DFT results

We ran PBEsol on a neutral N vacancy (site 1 of 4) in TiNb7N8 in Pmm2 (32-atom cell, from the pure elements) and found that its formation energy is 3.18 eV.

We ran PBE on a neutral titanium vacancy in rhombohedral BTO in No. 160 (in-plane strain: -1.6% biaxial, plane: (0001), cell size: 35 atoms, μi = μi(pure element)) and found that its formation energy is 13.63 eV.

We ran rev-vdW-DF2 on a neutral In-on-Sc antisite in ScInAl2O6 in R3 (40-atom cell, from the pure elements) (remark: doubtful: it includes the strain energy of another functional's geometry) and found that its formation energy is 5.35 eV.

We ran PET-OMat-S (machine-learned potential) on neutral interstitial hydrogen in Fe₃Mn in No. 123 (+1% biaxial (001) strain, 32-atom supercell, Mn-rich conditions) and found that its formation energy is 0.12 eV.

When a neutral aluminum vacancy in AlNTi₂ MAX phase (32-atom cell, chemical potentials of the pure elements) is calculated with PBE, the formation energy is 3.11 eV.

When a neutral nitrogen vacancy (next to 1 Ge and 2 Si) in GeN₂OSi in No. 8 (30-atom cell, chemical potentials of the pure elements) is calculated with PBEsol (remark: doubtful), the formation energy is 4.61 eV.

We ran LDA on a neutral Si vacancy (site 3 of 4) in SnSi4C5 in Cm (30-atom cell, from the pure elements) (remark: doubtful: it includes the strain energy of another functional's geometry) and found that its formation energy is 8.12 eV.

When neutral antisite scandium on the gallium sublattice in Al₂GaO₆Sc in No. 146 (40-atom cell, chemical potentials of the pure elements) is calculated with PBEsol, the formation energy is -3.94 eV.

When a neutral arsenic self-interstitial in AlAsB₂Sb₂ in No. 156 (24-atom cell, chemical potentials of the pure elements) is calculated with PBEsol, the formation energy is 3.18 eV.

We ran PBEsol on a neutral Sb-on-In antisite in InGaSb2 in P3m1 (36-atom cell, from the pure elements) (remark: doubtful) and found that its formation energy is 1.24 eV.

We ran r2SCAN on a neutral titanium vacancy in FeB-type titanium monoboride (32-atom supercell, Ti-rich conditions) and found that its formation energy is 5.23 eV.

When a neutral cadmium vacancy in Ag₃Cd in No. 194 (24-atom supercell, Ag-rich conditions) is calculated with r2SCAN, the formation energy is 0.75 eV.